Cd5S3Se2 (space group No. 5), Cd-site Ag (site 1 of 3), 1 out of 15 by MS1 (remark: doubtful: it includes the strain energy of another functional's geometry) => substitutional energy 2.08 eV
Hg2GeSe4 (space group I-4), Ga substituting for Hg (site 2 of 2), 1 in 10 by DFT-r2SCAN => substitutional energy -0.18 eV
chalcopyrite CdGeP2 (space group I-42d), Fe substituting for Ge, 1 in 8 by DFT-r2SCAN => substitutional energy 1.34 eV
FePd2O6, Pd-site Pt in a sheet, 1 out of 8 by DFT-HSE06 (remark: doubtful: it includes the strain energy of another functional's geometry) => substitutional energy 0.20 eV
AuCu4Sn (space group No. 216), Sn-site Si, 1 out of 4 by r2SCAN+SOC => substitutional energy 0.48 eV
PtNi3CuAl3 (space group No. 99), Pt-site Ag, 1 out of 4 by DFT (LDA) (remark: doubtful: it includes the strain energy of another functional's geometry) => substitutional energy 1.24 eV
Cd4AsSe2I (space group No. 121), Se-site Te, 1 out of 8 by DFT (LDA) (remark: doubtful: it includes the strain energy of another functional's geometry) => substitutional energy 0.48 eV
Pt2AgSe4 (space group No. 141), Pt-site Ir, 1 out of 8 by DFT-HSE06 => substitutional energy -0.77 eV
BaNiO3 (space group No. 186), Ni-site As, 1 out of 6 by SCAN+rVV10 (remark: doubtful: it includes the strain energy of another functional's geometry) => substitutional energy -1.02 eV
zircon LuVO4, Lu-site Yb, 1 out of 6 by r2SCAN+rVV10 (remark: doubtful: it includes the strain energy of another functional's geometry) => substitutional energy 1.31 eV
Rb2TaSCl5 (space group No. 107), S-site Sb, 1 out of 4 by r2SCAN+D3(BJ)-ATM => substitutional energy 4.04 eV
Mg2HfSnO6 (space group R3), Lu substituting for Hf, 1 in 4 by r2SCAN-L (remark: doubtful: it includes the strain energy of another functional's geometry) => substitutional energy 3.15 eV
ScHf3Al8 (space group No. 8), Al-site Cd (site 2 of 4), 1 out of 24 by DFT-r2SCAN => substitutional energy 0.90 eV
ZrGe (space group Pnma), Hf substituting for Zr, 1 in 16 by AM05 (remark: doubtful: it includes the strain energy of another functional's geometry) => substitutional energy 0.35 eV
AgPb2ClBr4 (space group C2/m), Sn substituting for Pb, 1 in 6 by DFT-PBEsol => substitutional energy 0.43 eV
Ge2N2O (space group No. 8), Ge-site Ti, 1 out of 12 by DFT-PBEsol (remark: doubtful: it relaxed to a cell whose proportions differ from the given one's by over 8%) => substitutional energy -2.84 eV
Ti (space group P6/mmm), Cr substituting for Ti (11-fold site), 1 in 36 by DFT-r2SCAN => substitutional energy 1.16 eV
In6GaP5As2 (space group Cm), Te substituting for As (site 1 of 2), 1 in 6 by SOGGA11 (remark: doubtful: it includes the strain energy of another functional's geometry) => substitutional energy 0.37 eV
Si3CGe2 (space group No. 156), Ge-site Sb (site 1 of 2), 1 out of 8 by r2SCAN+rVV10 (remark: doubtful: it includes the strain energy of another functional's geometry) => substitutional energy 1.22 eV
CaPd3V4O12 (space group No. 204), vanadium-site Ta, 1 out of 8 by SCAN+rVV10 (remark: doubtful: it includes the strain energy of another functional's geometry) => substitutional energy -1.56 eV
Sc2AuAg3 (space group No. 99), Au-site Ga, 1 out of 4 by DFT-HSE06 (remark: doubtful) => substitutional energy 0.62 eV
wurtzite AlN (space group P63mc), Pt substituting for Al, 1 in 36 by DFT-r2SCAN => substitutional energy 7.84 eV
LaRh6Ge3As (space group P-6m2), Pb substituting for Ge, 1 in 9 by rev-vdW-DF2 (remark: doubtful: it includes the strain energy of another functional's geometry) => substitutional energy 2.02 eV
L12 Ni3Ge, Ge-site Pd, 1 out of 8 by SevenNet-0 (machine-learned potential) => substitutional energy 1.26 eV